{"compound": "Ta3CoAl2C", "space_group": "Fd-3m", "system": "(111) surface", "method": "RPBE", "adsorption energy of atomic nitrogen at the GGA-RPBE level [eV]": -2.08}